DFT results

compound	symmetry	functional	result	lab value
Al2 C4 Mo3 Nb3	#156	DFT (PBEsol)	c33 363.2 GPa; c44 148.6 GPa; Poisson's ratio from the Hill-averaged bulk and shear moduli 0.263; longitudinal sound velocity vl (polycrystalline) 7.303 km/s; polycrystalline transverse sound velocity 4.142 km/s; Debye temperature derived from elastic moduli 587.3 K	-
BaZr2As2	I4/mmm	DFT (PBEsol)	c33 76.99 GPa; c44 37.05 GPa; directionally averaged bare plasma frequency 3.600 eV; in-plane Drude plasma frequency 3.789 eV; c-axis Drude plasma frequency 3.188 eV; orientation-averaged ρλ product 15.39 10⁻¹⁶ Ω m²	-
C1 Hf2 N3 Nb2	#123	DFT (PBEsol)	c33 637.0 GPa; c44 121.5 GPa; Poisson's ratio from the Hill-averaged bulk and shear moduli 0.257; longitudinal sound velocity vl (polycrystalline) 6.928 km/s; polycrystalline transverse sound velocity 3.961 km/s; Debye temperature derived from elastic moduli 587.5 K	-
magnesium metagermanate (MgGeO₃)	#155	DFT (PBEsol)	c33 353.4 GPa; c44 101.4 GPa; Poisson's ratio from the Hill-averaged bulk and shear moduli 0.265; longitudinal sound velocity vl (polycrystalline) 8.059 km/s; polycrystalline transverse sound velocity 4.554 km/s; Debye temperature derived from elastic moduli 707.4 K	MgGeO3 (ilmenite structure, R-3): longitudinal speed of sound 7.97 km/s (polycrystal), transverse speed of sound 4.21 km/s (polycrystal)
B3 N2 P1	#119	GFN1-xTB (tight binding)	c33 535.2 GPa; c44 264.1 GPa; Poisson's ratio from the Hill-averaged bulk and shear moduli 0.173; Vickers hardness predicted by an empirical model 34.92 GPa; longitudinal sound velocity vl (polycrystalline) 13.43 km/s; polycrystalline transverse sound velocity 8.442 km/s	-
K1 Si1 Tl1	#187	DFT (PBEsol)	c33 31.52 GPa; c44 7.99 GPa; Poisson's ratio from the Hill-averaged bulk and shear moduli 0.242; longitudinal sound velocity vl (polycrystalline) 3.142 km/s; polycrystalline transverse sound velocity 1.833 km/s; Debye temperature derived from elastic moduli 191.5 K	-
Mg2Ni3As	R-3m	DFT (PBEsol)	c33 275.7 GPa; c44 60.22 GPa; directionally averaged bare plasma frequency 4.926 eV; in-plane Drude plasma frequency 3.514 eV; c-axis Drude plasma frequency 6.935 eV; orientation-averaged ρλ product 10.96 10⁻¹⁶ Ω m²	-
Se4 Sn1 Ti1	#164	HSE06+D3(BJ)	c33 51.93 GPa; c44 15.40 GPa; Poisson's ratio from the Hill-averaged bulk and shear moduli 0.237	-
Au1 Ba1 H3	#160	DFT-LDA	c33 48.99 GPa; c44 13.95 GPa; Poisson's ratio from the Hill-averaged bulk and shear moduli 0.268; longitudinal sound velocity vl (polycrystalline) 2.837 km/s; polycrystalline transverse sound velocity 1.597 km/s; Debye temperature derived from elastic moduli 216.8 K	-
strontium oxide (SrO)	#194	DFT (r2SCAN)	c33 163.2 GPa; c44 44.63 GPa; Poisson's ratio from the Hill-averaged bulk and shear moduli 0.346	SrO (cubic, Fm-3m): Poisson's ratio 0.21 (polycrystal, 293 K)
Hf3 Se2 Te4	#164	rVV10	c33 42.56 GPa; c44 12.54 GPa; Poisson's ratio from the Hill-averaged bulk and shear moduli 0.234	-
Ir5 P1 Zr1	#123	hybrid DFT (HSE06)	c33 537.8 GPa; c44 130.5 GPa; Poisson's ratio from the Hill-averaged bulk and shear moduli 0.283; longitudinal sound velocity vl (polycrystalline) 5.425 km/s; polycrystalline transverse sound velocity 2.982 km/s; Debye temperature derived from elastic moduli 403.0 K	-